First-principles data

Formula & Symmetry & Functional & Remark & net spin moment [Bohr magnetons per atom] \\
\hline
tetragonal MoTeS & I$\bar{4}$m2, no. 119 & r2SCAN+D4 & - & 0.0 \\
monoclinic Li$_2$Cr$_3$O$_6$ & C2/m, no. 12 & r2SCAN & - & 0.0 \\
tetragonal Ba$_4$CoO$_5$ & P4/nmm, no. 129 & PBE+U & - & 0.0 \\
orthorhombic SrCa$_2$N$_2$ & Pbcn, no. 60 & r2SCAN & - & 0.0 \\
orthorhombic LiNiVF$_7$ & C222$_1$, no. 20 & r2SCAN+U & - & 0.0 \\
cubic Li$_2$AgBi & F$\bar{4}$3m, no. 216 & HSE06 & - & 0.0 \\
hexagonal LuCdAl & P6$_3$mc, no. 186 & r2SCAN & - & 0.0 \\
orthorhombic Rb$_2$Ba(O$_2$)$_2$ & Fddd, no. 70 & r2SCAN & - & 0.0 \\
orthorhombic InRhO$_3$ & Pnma, no. 62 & r2SCAN+rVV10 & - & 0.0 \\
Re4Os5Pd & Amm2 & r2SCAN & - & 0.0 \\
FeTiSbO6 & P42nm & r2SCAN+U & - & 0.0 \\
orthorhombic Na$_2$VO$_3$ & Pnma, no. 62 & r2SCAN+U & the magnetic order is undecided & 0.2 \\